A Ga atom (bonded to 4 O; 3.32 Å from the defect) at an O vacancy holding one H (charge -1; as H on metal; the missing O was bonded to 2 In, 1 Ga and 1 Zn; nearest metals Zn at 1.8 Å, Ga at 2.0 Å, In at 2.2 Å, In at 2.6 Å and In at 3.3 Å) in amorphous mixed oxide of indium, gallium and zinc in the atomic proportions 3:2:1 was studied in HSE06 on r2SCAN geometries (remark: such values missed their lab check; a learned potential made the glass; it may ionize in a larger cell; metals trap two of the electrons, and in HSE06 such forms are almost never as stable as charge +1; includes a lasting rearrangement of the glass; the sign means little, as η is near 1), where its ⁷¹Ga quadrupole coupling C_Q (eQV_zz/h) equals -16.2 MHz. Carbon substituting for oxygen neighboring zinc substituting for aluminum (CO–ZnAl) in corundum (alumina) (charge 0, spin 1/2, about C1 symmetry, nucleus: Al with 6 O at 1.83 to 1.98 Å, 2.89 Å from the atom with the most spin) was studied in DD-PBE0 on HSE06 geometries (remark: this charge is never the stable one; the sign means little, as η is near 1), where its ²⁷Al nuclear quadrupole coupling constant (NQCC) equals 3.74 MHz. the O interstitial at SiO₂/polar GaN interfaces (0.8 Å into the amorphous SiO2 from interface 1, the Ga face, (0001), of GaN against SiO2, bonded to 2 Ga + 1 Si at charge +1, bonded to 1 Ga + 1 Si at charge -2) was studied in DFT-HSE06 (remark: one site in one model; the defect moves or rebonds away from this site), where its net spin magnetic moment in charge state 0 equals 0.00 Bohr magnetons, its nearest-neighbour distance of the O atom (O–Si), q = 0 equals 1.679 angstrom and its IAO atomic charge of O for the defect in charge state 0 equals -0.80 e. an O dangling bond (backed by one Hf) near the interface of amorphous HfO2 on monolayer MoS2 (1.4 Å into the amorphous HfO2 from interface 1, total charge 0, reaction: O-H + H′2 → O-H′ + HH′) was studied in HISS (remark: one path at one site in one model; more than one step, with one saddle converged; not checked against measurements), where its TS energy vs. isolated neutral passivated site + H₂(g) equals 1.71 eV.